Calculated properties

MnH₂CPO₆ in C2/m was studied in r²SCAN+U, where its computed bandgap energy equals 3.31 eV.
Within HSE06, Rb2LuAuBr6 in I4/mmm is found to have a computed bandgap energy of 2.74 eV.